Computed values

Task: estimate the r2SCAN result for orthoferrite FeTbO₃ (remark: 4f moments left out).
Answer: total magnetic moment per atom 0.00 μB per atom

Task: estimate the r2SCAN result for MnCo2Al4 (I4/mmm).
Answer: volumetric mass density 5.27 g cm⁻³, ΔE vs. competing phases 27 meV/atom, cohesive energy (E_coh) 4.27 eV atom⁻¹ and density of states at the Fermi level 0.28 per eV per atom

Q: What does HSE06 give for ScIn(BO3)2 (R-3)?
A: The calculated VBM–CBM gap is 5.98 eV.

Task: estimate the r2SCAN+U result for Li2VSiO5 (P4/nmm).
Answer: total magnetic moment per atom 0.00 μB per atom